Calculated properties

formula & space group & system & functional & remark & result \\
\hline
MoWO6 & P4mm & -1.5% uniaxial strain along [100] & PET-MAD-S 1.6 (machine-learned potential) & - & ΔE vs. the undeformed cell 2.094 meV per atom; uniaxial normal stress (compression negative) -3.155 GPa \\
TaCrMoC$_3$ & No. 156 & biaxially strained by +2% in the (0001) plane, cell otherwise fixed & MACE-MPA-0 (machine-learned potential) & - & ΔE vs. the undeformed cell 16.02 meV per atom; average in-plane normal stress (+ tensile, − compressive) 12.03 GPa \\
PtNi$_5$Ge$_2$Si$_4$ & No. 6 & (010) biaxial strain, ε = -1.5% & MACE-MPA-0 (machine-learned potential) & - & ΔE vs. the undeformed cell 4.112 meV per atom; average in-plane normal stress (+ tensile, − compressive) -3.577 GPa \\
YSc$_2$InN$_4$ & No. 119 & biaxially strained by +2.25% in the (001) plane, cell otherwise fixed & SevenNet-l3i5 (machine-learned potential) & - & ΔE vs. the undeformed cell 14.86 meV per atom; average in-plane normal stress (+ tensile, − compressive) 7.776 GPa \\
In5P2As3 & Imm2 & -0.75% biaxial strain in the (010) plane & DFT (PBEsol) & - & ΔE vs. the undeformed cell 1.337 meV per atom; average in-plane normal stress (+ tensile, − compressive) -0.882 GPa \\
Na$_4$H$_3$F & No. 221 & +1% [110] uniaxial strain, lateral dimensions fixed & DFT (PBEsol) & - & ΔE vs. the undeformed cell 0.197 meV per atom; uniaxial normal stress (compression negative) 0.573 GPa \\
TiSn$_2$S$_5$Se & No. 156 & +1.5% [0001] uniaxial strain & MACE-MPA-0+D3(BJ) (machine-learned potential) & - & ΔE vs. the undeformed cell 0.500 meV per atom; uniaxial normal stress (compression negative) 0.483 GPa \\
ordered In$_{0.5}$Ga$_{0.5}$P$_{0.5}$As$_{0.5}$ & No. 6 & (100) biaxial strain, ε = +1.5% & PET-OMat-S (machine-learned potential) & - & ΔE vs. the undeformed cell 4.444 meV per atom; average in-plane normal stress (+ tensile, − compressive) 1.854 GPa \\
MgCo$_6$Ge$_3$Si$_3$ & No. 187 & (0001) biaxial strain, ε = +1.2% & PET-OMat-S (machine-learned potential) & - & ΔE vs. the undeformed cell 3.481 meV per atom; average in-plane normal stress (+ tensile, − compressive) 3.604 GPa \\
ordered Ge$_{0.75}$Si$_{1.25}$C & No. 6 & (100) biaxial strain, ε = -1.2% & DFT (PBE) & doubtful & ΔE vs. the undeformed cell 2.312 meV per atom \\
cubic BaTiO$_3$ & - & (110) biaxial strain, ε = +3% & DFT (PBE) & - & ΔE vs. the undeformed cell 23.73 meV per atom; average in-plane normal stress (+ tensile, − compressive) 9.280 GPa \\
Mg$_2$ZnCl$_6$ & No. 12 & (100) biaxial strain, ε = +2% & SevenNet-0+D3(BJ) (machine-learned potential) & - & ΔE vs. the undeformed cell 2.328 meV per atom; average in-plane normal stress (+ tensile, − compressive) 0.790 GPa \\